First-principles data

Formula	Space group	System	experiment	Functional	Remark	Net magnetic moment [μB/atom]
RbNiBr3	P63/mmc	(10-10) surface plane, 18.8 Å film	-	WC	not the ground state	0.4
RhNi3	I4/mmm	(100) surface plane, 5.3 Å film	-	vdW-DF2	-	0.7
Pu2Pt2In	P4/mbm	(100) surface plane, 3.8 Å film	-	DFT (r2SCAN)	not the ground state	2.3
LiSr2RuO6	I4/m	(100) surface plane, 8.2 Å film	-	DFT (r2SCAN)	-	0.1
corundum-type V2O3	-	-	-	r2SCAN-L	-	0.8
Fe3Sn	P63/mmc	(10-10) surface plane, 13.9 Å film	-	DFT (PBEsol)	-	1.6
Co3PdNi	R3m	(11-20) surface plane, 6.4 Å film	-	hybrid DFT (HSE06)	doubtful: the run may have ended in a false, metastable or unconverged electronic or spin state	1.5
ScMoC2	-	(11-20) thin film, about 8 Å thick (on the ordered crystal's own axes), with Lu for the outermost Sc	-	DFT (PBEsol)	-	0.1
AuCrTe2	R-3m	-	-	HSE12s	-	0.8
Co2PtNi3	Amm2	(010) surface, 5.1 Å film	-	hybrid DFT (HSE06)	doubtful: the run may have ended in a false, metastable or unconverged electronic or spin state	1.2
CoPt2Cu	R3m	-	-	hybrid DFT (HSE06)	-	0.6
Zr2Ti2CrN5	I4mm	-	-	hybrid DFT (HSE06)	not the ground state	0.3
FeCoSi	P-3m1	-	-	DFT (r2SCAN)	-	1.0
CaCo4In6	I-42m	(100) surface plane, 9.9 Å film	-	hybrid DFT (HSE06)	-	0.6
Co	Fm-3m	-	saturation moment per atom 1.8 μB (fcc)	DFT (PBEsol)	-	1.6
Mo2VO6	P42/mnm	(001) surface, 8.3 Å film	-	hybrid DFT (HSE06)	doubtful: the cell's symmetry or starting geometry may have kept it from a lower structure	0.1
TaMn2Ge	Fm-3m	(110) surface plane, 6.2 Å film	-	DFT (PBEsol)	-	0.7
Ta5Fe	P4/mmm	(110) surface plane, 6.7 Å film	-	hybrid DFT (HSE06)	-	0.1
Pu2Ni2Sn	P4/mbm	(100) surface plane, 10.5 Å film	-	DFT (PBEsol)	not the ground state	2.1
Mg4CuO5	I4/mmm	-	-	DFT (r2SCAN)	-	0.1
VW2Fe4Ga	Pmmm	-	-	DFT (PBEsol)	-	0.4
Fe12ZnInGe2	I4/mmm	-	-	DFT (PBEsol)	-	1.7
Mn3Sn	P63/mmc	-	-	DFT (PBEsol)	-	1.2
Zr2VSe6	R-3	-	-	r2SCAN+D3(BJ)	-	0.1
TaMn4Al3	P4/mmm	-	-	hybrid DFT (HSE06)	-	1.6
CaPuO4	R-3m	(11-20) surface, 3.8 Å film	-	PBEsol+U	-	0.3
Fe4CoAl2	R-3m	-	-	PBEsol+SOC	-	1.1
Mn2CoO6	C2/m	two-dimensional (2D) nanosheet, 1 layer	-	rVV10	not the ground state	0.8
Co6PdNi	P3m1	-	-	hybrid DFT (HSE06)	doubtful: the run may have ended in a false, metastable or unconverged electronic or spin state	1.6
MnCo4	I4/m	-	-	HSE12	-	2.4
CsInVCl6	P312	(11-20) surface plane, 13.0 Å film	-	DFT-LDA	not the ground state	0.3
W2MoVO8	-	(010) thin film, about 10 Å thick (on the ordered crystal's own axes)	-	DFT (r2SCAN)	doubtful	0.0